Computed values

Calculations on Al1 Ga4 In2 P7 (Imm2, No. 44) (-1% uniaxial deformation along [100]) with r2SCAN meta-GGA yield an energy relative to the unstrained cell of 0.879 meV/atom and a uniaxial stress, positive in tension of -1.300 GPa.
Calculations on wurtzite GaAs (P63mc) (-0.5% biaxial strain in the (11-20) plane) with r2SCAN meta-GGA yield an energy relative to the unstrained cell of 0.647 meV/atom and a mean in-plane stress, positive in tension of -0.816 GPa.
With PET-OMAD-S+D3(BJ) (machine-learned potential), we obtain for S5 Se1 Zr3 (R3, No. 146) (-0.5% equibiaxial strain in (0001)) an energy relative to the unstrained cell of 0.482 meV/atom and a mean in-plane stress, positive in tension of -0.757 GPa.
Calculations on In4AlGaP2As4 (Cm) (-0.75% biaxial strain in the (001) plane) with r2SCAN meta-GGA yield an energy relative to the unstrained cell of 1.309 meV/atom and a mean in-plane stress, positive in tension of -1.103 GPa.
Calculations on Mn3FeNi2 (P4/mmm) (+1.5% biaxial strain in the (110) plane) with SevenNet-l3i5 (machine-learned potential) yield an energy relative to the unstrained cell of 6.588 meV/atom and a mean in-plane stress, positive in tension of 5.926 GPa.
With PET-MAD-S 1.6 (machine-learned potential), we obtain for Ca6ZrSe8 (Fm-3m) (-2.25% biaxial strain in the (001) plane) an energy relative to the unstrained cell of 10.02 meV/atom and a mean in-plane stress, positive in tension of -2.762 GPa.
With DFT (PBEsol), we obtain for KBa2BiO5 (Immm) (-3% biaxial strain in the (010) plane, other dimensions held) an energy relative to the unstrained cell of 23.46 meV/atom and a mean in-plane stress, positive in tension of -7.230 GPa.
Calculations on ordered Ge0.125Si0.875 (Cm, No. 8) (-2.4% equibiaxial strain in (001)) with GFN1-xTB (tight binding) yield an energy relative to the unstrained cell of 12.41 meV/atom and a mean in-plane stress, positive in tension of -3.795 GPa.
Calculations on ferroelectric orthorhombic zirconium dioxide (+1% equibiaxial strain in (010)) with r2SCAN meta-GGA yield an energy relative to the unstrained cell of 2.603 meV/atom and a mean in-plane stress, positive in tension of 3.601 GPa.
Calculations on silver aluminium telluride (AgAlTe2) (I-42d, No. 122) (+0.8% uniaxial deformation along [110]) with DFT (PBEsol) yield an energy relative to the unstrained cell of 0.290 meV/atom and a uniaxial stress, positive in tension of 0.389 GPa.
With AM05, we obtain for Ge3Si7 (R3m) (+0.75% biaxial strain in the (0001) plane) an energy relative to the unstrained cell of 1.454 meV/atom and a mean in-plane stress, positive in tension of 1.486 GPa.
Calculations on ordered AlP0.8Sb0.2 (I-4, No. 82) (-1.5% equibiaxial strain in (001)) with r2SCAN meta-GGA yield an energy relative to the unstrained cell of 4.084 meV/atom and a mean in-plane stress, positive in tension of -2.009 GPa.
Calculations on InAl3Sb4 (P3m1) (+3% biaxial strain in the (11-20) plane, other dimensions held) with PET-OMat-S (machine-learned potential) yield an energy relative to the unstrained cell of 18.19 meV/atom and a mean in-plane stress, positive in tension of 2.864 GPa.
Calculations on Al1 Pt3 (Pm-3m, No. 221) (-3.6% (001) biaxial strain, out-of-plane dimension fixed) with PET-OMAD-S (machine-learned potential) yield an energy relative to the unstrained cell of 66.36 meV/atom and a mean in-plane stress, positive in tension of -22.72 GPa.
Calculations on Al1 As6 In5 (P3m1, No. 156) (-0.75% uniaxial deformation along [1-100]) with DFT (PBEsol) yield an energy relative to the unstrained cell of 0.280 meV/atom and a uniaxial stress, positive in tension of -0.491 GPa.
Calculations on Mo1 N2 Zn1 (P6_3/mmc, No. 194) (+1% (0001) biaxial strain, out-of-plane dimension fixed) with DFT-LDA yield an energy relative to the unstrained cell of 4.459 meV/atom and a mean in-plane stress, positive in tension of 7.301 GPa.